DFT results

At the r2SCAN+rVV10 level, Ga2TeSe4 (#87) (evaluated at temperature T = 300 K) shows a cubic forces at classical thermal displacements percent of harmonic of 17, a four phonon percent of heat carrying phonons scattering of 7 and a tunnelling percent of conductivity of 1.